Computed values

When Br_S (next to 2 Ca and 4 Sn) in CaSn3S4 (space group Cmmm) (on 1 of 16 sublattice sites) is calculated with rev-vdW-DF2, the computed largest energy gap near the Fermi level is 0.213 eV and the computed occupied-unoccupied gap is 0.000 eV.
We ran MS-B86bl on V_Te^0 (site 1 of 2) in Y8SbAs3Te4 (space group R-3m) (32-atom supercell, referenced to the pure elements) (remark: doubtful: it includes the strain energy of another functional's geometry) and found that its defect formation enthalpy ΔHf is 3.37 eV.
We ran r²SCAN on a Ru5RhPt2(11-20) slab (space group P3m1) (6.8 Å thick film) and found that its specific surface energy is 3.01 J/m^2.
When Cu_Sn in SnZrCl6 (space group R-3) (on 1 of 4 sublattice sites) is calculated with r²SCAN (remark: doubtful: the cells may differ in a second way, such as a distortion that only some of them made, so their differences needn't come from the stated change), the computed largest energy gap near the Fermi level is 2.007 eV and the computed occupied-unoccupied gap is 0.759 eV.
We ran HSE on Nb_Ti^0 (site 1 of 2) in Ti3Ta2NbRu6 (space group I4/mmm) (24-atom supercell, referenced to the pure elements) (remark: doubtful: it includes the strain energy of another functional's geometry) and found that its defect formation enthalpy ΔHf is 1.56 eV.
When the (110) surface of ZrPtIn (space group F-43m) (9.0 Å film) is calculated with GGA-PBEsol, the density of states N(E) averaged over approximately EF ± 0.2 eV is 1.130 states/eV per atom.
When Mg_Pd^0 (site 3 of 4) in Ca3MgPd8 (space group Cm) (36 atoms per supercell) is calculated with r2SCAN+D3(BJ)-ATM, the density of states N(E) averaged over approximately EF ± 0.4 eV is 0.444 states/eV per atom.
When LiAg2Cl3 (space group I4/mmm) is calculated with GGA-PBEsol, the volume is 19.4 Å³/atom.